First-principles data

* Al2B2PAs3 (space group Cm): PET-OMat-S (machine-learned potential) Debye temperature from elastic constants 481.1 K